Computed values

An O atom (bonded to 1 In and 2 Ga; 2.92 Å from the defect) at an O vacancy holding one H (charge +1; as H on metal; the missing O was bonded to 2 In and 1 Ga; nearest metals Ga at 1.9 Å, In at 2.3 Å, In at 2.6 Å, Zn at 2.8 Å and In at 3.1 Å) in amorphous InGaZnO4 (cooled at 270 K/ps) was studied in r²SCAN (remark: not checked against measurements; a learned potential made the glass; without the cell's charged background, about 0.2 eV higher per unit of positive charge; with the core hole its sign may differ), where its O 1s binding energy shift in the initial-state approximation, relative to the O mean in the pristine film equals 0.42 eV and its ΔE_B(O 1s, initial state) with respect to the same site in the defect-free cell equals 0.14 eV.